Computed values

Crystal & System & Method & Mean lattice thermal conductivity at 300 K [W/(m K)] & Mean lattice thermal conductivity at 300 K with a single isotope of each element [W/(m K)] & experiment \\
\hline
cubic gallium arsenide & at p = 3 GPa & GGA-PBEsol & 39.92 & 40.95 & GaAs (F-43m) at ambient pressure: thermal conductivity 0.46 W/(cm K) (high resistivity) \\